Simulation summary

Calculations on Na2Li2PbO4 (space group C2/m) with r²SCAN yield a mass loss as O₂ in the first decomposition step of 4.8 %.
With HSE06, we obtain for CaAlO(BO₃) (space group P6̄) a calculated minimum vertical gap between the valence and conduction bands of 6.41 eV.